Calculated properties

indium aluminum phosphide InAl<sub>3</sub>P<sub>4</sub> (P-43m), palladium-for-indium substitution, ordered alloy; DD-RSH-CAM (remark: a charge may not be stable); maximum stable charge state 2 e
indium aluminum arsenide InAl<sub>3</sub>As<sub>4</sub> (P-43m), titanium-for-aluminum substitution, ordered alloy; HSE06 (remark: this method missed its lab check); maximum stable charge state 1 e; minimum stable charge state -1 e
luzonite AlAs<sub>4</sub>Ga<sub>3</sub>, iron-for-gallium substitution, ordered alloy; HSE06 (remark: this method missed its lab check); maximum stable charge state 0.00 e; minimum stable charge state -1 e
hafnium silicate (HfSiO<sub>4</sub>) (I4<sub>1</sub>/amd), vanadium-for-silicon substitution; HSE06 (remark: this method missed its lab check); maximum stable charge state 1 e; minimum stable charge state -2 e
ferroelectric lithium tantalate (R3c), gold interstitial; r²SCAN with HSE06 band edges (remark: a further charge may be stable; a lower state may be missing; the guest may have taken a host atom's site); maximum stable charge state 5 e
Ga3AlP4 (P-43m), Co on Ga's site, an ordered alloy; HSE06 (remark: this method missed its lab check); maximum stable charge state 0.00 e; minimum stable charge state -1 e
HZO (HfZrO<sub>4</sub>) (P-1), chromium interstitial, ordered alloy; DD-RSH-CAM (remark: a lower state may be missing; a further charge may be stable; this method missed its lab check); maximum stable charge state 4 e
rock-salt lead sulfide, palladium-for-lead substitution; HSE06 (remark: a further charge may be stable; this method missed its lab check); maximum stable charge state 0.00 e; minimum stable charge state -2 e
Ge<sub>4</sub>SSe<sub>3</sub> (P-1), zinc-for-germanium substitution, ordered alloy, Wyckoff position 2i with 1 S and 2 Se neighbors at an average distance of 2.53 Å; HSE06 (remark: a charge may not be stable); maximum stable charge state 0.00 e; minimum stable charge state -2 e
Al4Sb3As (P-43m), interstitial Li, an ordered alloy; r²SCAN+rVV10 with HSE06 band edges (remark: a lower state may be missing); maximum stable charge state 1 e; minimum stable charge state 0.00 e
tetragonal perovskite barium titanate, argon interstitial; HSE06 (remark: the perfect host is probably unstable at 0 K; a lower state may be missing; the carriers may be the host's own; the guest may have taken a host atom's site; a further charge may be stable; this method missed its lab check); maximum stable charge state 2 e; minimum stable charge state 0.00 e
stibnite Sb2S3 (Pnma), interstitial Au; DD-RSH-CAM (remark: a lower state may be missing; a charge may not be stable; a further charge may be stable; this method missed its lab check); maximum stable charge state 3 e